First-principles data

amorphous In-Ga-Zn oxide (In:Ga:Zn = 2:1:2), O atom (neighbours Ga at 1.87 Å (which has 5 O), Zn at 1.97 Å (4 O), In at 2.23 Å (5 O), In at 2.31 Å (6 O); 2.96 Å from the defect) at an O vacancy (charge 0; the missing O was bonded to 2 In and 2 Zn; nearest metals Zn at 1.6 Å, Zn at 1.7 Å, In at 1.9 Å, In at 2.6 Å and Ga at 3.4 Å), 1 eV broadening, energy scale calibrated to ZnO's measured peak; r2SCAN with half a core hole (remark: such values missed their lab check; a learned potential made the glass); O K-edge absorption onset at a cross section of 0.25 Mb: 531.98 eV; O K-edge XAS intensity-weighted average energy (IWAE, 528–548 eV): 538.79 eV; oxygen K-edge absorption peak energy (1st of 3 peaks): 535.2 eV; energy position of oxygen K-edge XANES peak 2 of 3: 538.1 eV; energy of the 3rd of 3 peaks in the O K-edge XAS spectrum: 547.0 eV
amorphous In-Ga-Zn-O (In:Ga:Zn = 5:1:6), O atom (neighbours In at 2.13 Å (which has 6 O), In at 2.20 Å (6 O), In at 2.25 Å (6 O), In at 2.30 Å (6 O)), quench 3, defect-free, rearranged to lower energy, 1 eV broadening, energies calibrated to expt. ZnO peak; r2SCAN with a full core hole (remark: such values missed their lab check; a learned potential made the glass); O K-edge absorption onset at a cross section of 0.25 Mb: 531.62 eV; O K-edge XAS intensity-weighted average energy (IWAE, 528–548 eV): 537.89 eV; oxygen K-edge absorption peak energy (1st of 3 peaks): 533.1 eV; energy position of oxygen K-edge XANES peak 2 of 3: 535.6 eV; energy of the 3rd of 3 peaks in the O K-edge XAS spectrum: 537.8 eV
amorphous InGaZnO4, O atom (neighbours Ga at 1.88 Å (which has 4 O), Zn at 1.99 Å (4 O), Zn at 2.11 Å (4 O), In at 2.26 Å (5 O); 1.75 Å from the defect) at an O vacancy (charge +2; the missing O was bonded to 1 In and 2 Zn; nearest metals In at 2.2 Å, Zn at 2.4 Å, Zn at 2.5 Å, Ga at 2.7 Å and Ga at 2.8 Å), 1 eV broadening, energy scale calibrated to ZnO's measured peak; r2SCAN with half a core hole (remark: such values missed their lab check; a learned potential made the glass); O K-edge absorption onset at a cross section of 0.25 Mb: 532.12 eV; O K-edge XAS intensity-weighted average energy (IWAE, 528–548 eV): 538.78 eV; oxygen K-edge absorption peak energy (1st of 3 peaks): 534.4 eV; energy position of oxygen K-edge XANES peak 2 of 3: 540.2 eV; energy of the 3rd of 3 peaks in the O K-edge XAS spectrum: 544.2 eV
amorphous In-Ga-Zn-O (In:Ga:Zn = 1:1:4), hydroxyl's O at interstitial H (charge +1); r2SCAN with a full core hole (remark: such values missed their lab check; a learned potential made the glass; some sites include a lasting rearrangement of the glass); O K-edge XAS leading-edge position at a cross section of 0.25 Mb, averaged across 15 absorbing sites, with 1 eV broadening and energies calibrated to the measured ZnO peak: 533.56 eV; O K-edge XAS leading-edge position at a cross section of 0.25 Mb, minimum over 15 absorbing sites, with 1 eV broadening and energies calibrated to the measured ZnO peak: 532.39 eV; highest O K-edge XAS onset energy among 15 sites (at a cross section of 0.25 Mb, broadened by 1 eV, aligned to the experimental ZnO peak): 534.19 eV; 1σ width of the distribution of O K-edge absorption onset energies over 15 sites: 0.48 eV; O K-edge absorption onset averaged over the 3 sites bonded to 1 Ga and 2 Zn (0.25 Mb threshold, 1 eV broadening, calibrated to the measured ZnO peak): 533.97 eV; O K-edge absorption onset averaged over the 4 sites bonded to 1 In and 2 Zn (0.25 Mb threshold, 1 eV broadening, calibrated to the measured ZnO peak): 533.66 eV
amorphous In-Ga-Zn-O (In:Ga:Zn = 1:1:2), O atom (neighbours Ga at 1.80 Å (which has 4 O), Ga at 1.96 Å (6 O), In at 2.09 Å (5 O)), quenched structure 2, no defects, broadening of 1 eV, energy axis shifted so the ZnO peak matches experiment; r2SCAN with half a core hole (remark: such values missed their lab check; a learned potential made the glass); O K-edge absorption onset at a cross section of 0.25 Mb: 532.04 eV; O K-edge XAS intensity-weighted average energy (IWAE, 528–548 eV): 539.34 eV; oxygen K-edge absorption peak energy (1st of 4 peaks): 535.8 eV; energy position of oxygen K-edge XANES peak 2 of 4: 537.7 eV; energy of the 3rd of 4 peaks in the O K-edge XAS spectrum: 540.2 eV; O K-edge NEXAFS peak position (4th of 4): 545.9 eV
amorphous In-Ga-Zn-O (In:Ga:Zn = 4:1:1), O atom (neighbours Ga at 1.83 Å (which has 4 O), In at 2.10 Å (5 O), In at 2.14 Å (5 O)), quenched structure 2, no defects, broadening of 1 eV, energy axis shifted so the ZnO peak matches experiment; r2SCAN with half a core hole (remark: such values missed their lab check; a learned potential made the glass); O K-edge absorption onset at a cross section of 0.25 Mb: 531.82 eV; O K-edge XAS intensity-weighted average energy (IWAE, 528–548 eV): 538.74 eV; oxygen K-edge absorption peak energy (1st of 2 peaks): 533.3 eV; energy position of oxygen K-edge XANES peak 2 of 2: 537.9 eV
amorphous In-Ga-Zn oxide (In:Ga:Zn = 5:1:3), O atom (neighbours Zn at 2.01 Å (which has 4 O), In at 2.11 Å (5 O), In at 2.17 Å (7 O), In at 2.30 Å (6 O); 2.51 Å from the defect) at an O vacancy (charge +2; the missing O was bonded to 2 In and 1 Zn; nearest metals Zn at 2.0 Å, In at 2.4 Å, In at 2.5 Å, In at 3.4 Å and In at 3.5 Å), 1 eV broadening, energy scale calibrated to ZnO's measured peak; r2SCAN with half a core hole (remark: such values missed their lab check; a learned potential made the glass); O K-edge absorption onset at a cross section of 0.25 Mb: 531.38 eV; O K-edge XAS intensity-weighted average energy (IWAE, 528–548 eV): 538.28 eV; oxygen K-edge absorption peak energy (1st of 3 peaks): 534.0 eV; energy position of oxygen K-edge XANES peak 2 of 3: 539.1 eV; energy of the 3rd of 3 peaks in the O K-edge XAS spectrum: 545.0 eV
amorphous In-Ga-Zn-O (In:Ga:Zn = 10:1:1), O atom (neighbours In at 2.07 Å (which has 6 O), In at 2.12 Å (6 O), In at 2.21 Å (6 O), Zn at 2.30 Å (5 O)), quenched structure 3, no defects, broadening of 1 eV, energy axis shifted so the ZnO peak matches experiment; r2SCAN with a full core hole (remark: such values missed their lab check; a learned potential made the glass); O K-edge absorption onset at a cross section of 0.25 Mb: 531.29 eV; O K-edge XAS intensity-weighted average energy (IWAE, 528–548 eV): 538.29 eV; oxygen K-edge absorption peak energy (1st of 2 peaks): 532.9 eV; energy position of oxygen K-edge XANES peak 2 of 2: 539.9 eV
amorphous In-Ga-Zn-O (In:Ga:Zn = 4:2:3), O atom (neighbours Ga at 1.83 Å (which has 4 O), In at 2.19 Å (6 O), In at 2.24 Å (6 O), Zn at 2.33 Å (5 O)), quenched structure 3, no defects, broadening of 1 eV, energy axis shifted so the ZnO peak matches experiment; LAK with a full core hole on r2SCAN geometries (remark: such values missed their lab check; a learned potential made the glass); O K-edge absorption onset at a cross section of 0.25 Mb: 532.13 eV; O K-edge XAS intensity-weighted average energy (IWAE, 528–548 eV): 538.14 eV; oxygen K-edge absorption peak energy (1st of 2 peaks): 534.2 eV; energy position of oxygen K-edge XANES peak 2 of 2: 536.9 eV
amorphous In-Ga oxide (In:Ga = 1:1), O atom (neighbours Ga at 1.83 Å (which has 4 O), Ga at 1.92 Å (4 O), In at 2.12 Å (5 O); 3.94 Å from the defect) at an O vacancy (charge +2; the missing O was bonded to 1 In and 2 Ga; nearest metals Ga at 1.7 Å, Ga at 1.8 Å, In at 2.1 Å, Ga at 3.0 Å and Ga at 3.2 Å), 1 eV broadening, energy scale calibrated to ZnO's measured peak; LAK with a full core hole on r2SCAN geometries (remark: such values missed their lab check; a learned potential made the glass); O K-edge absorption onset at a cross section of 0.25 Mb: 532.55 eV; O K-edge XAS intensity-weighted average energy (IWAE, 528–548 eV): 538.49 eV; oxygen K-edge absorption peak energy (1st of 2 peaks): 535.4 eV; energy position of oxygen K-edge XANES peak 2 of 2: 542.9 eV
amorphous In-Ga-Zn-O (In:Ga:Zn = 1:2:1), O atom (neighbours Ga at 1.80 Å (which has 4 O), Ga at 1.87 Å (4 O), Ga at 1.91 Å (5 O)), quenched structure 1, no defects, broadening of 1 eV, energy axis shifted so the ZnO peak matches experiment; LAK with a full core hole on r2SCAN geometries (remark: such values missed their lab check; a learned potential made the glass); O K-edge absorption onset at a cross section of 0.25 Mb: 533.10 eV; O K-edge XAS intensity-weighted average energy (IWAE, 528–548 eV): 539.01 eV; oxygen K-edge absorption peak energy (1st of 2 peaks): 535.4 eV; energy position of oxygen K-edge XANES peak 2 of 2: 539.6 eV
amorphous In-Ga-Zn-O (In:Ga:Zn = 3:1:2), O atom (of a hydroxyl; neighbours Zn at 1.97 Å (which has 5 O), In at 2.31 Å (5 O), In at 2.34 Å (5 O); H at 0.998 Å; 1.0 Å from the defect) at interstitial H (charge +1; as a hydroxyl; nearest metals Zn at 2.3 Å, Zn at 2.3 Å, In at 2.6 Å, In at 2.9 Å and In at 3.0 Å), 1 eV smearing, energy calibration from the experimental ZnO peak position; r2SCAN with half a core hole (remark: such values missed their lab check; a learned potential made the glass); O K-edge absorption onset at a cross section of 0.25 Mb: 533.08 eV; O K-edge XAS intensity-weighted average energy (IWAE, 528–548 eV): 539.93 eV; oxygen K-edge absorption peak energy (1st of 4 peaks): 536.9 eV; energy position of oxygen K-edge XANES peak 2 of 4: 539.7 eV; energy of the 3rd of 4 peaks in the O K-edge XAS spectrum: 541.2 eV; O K-edge NEXAFS peak position (4th of 4): 545.9 eV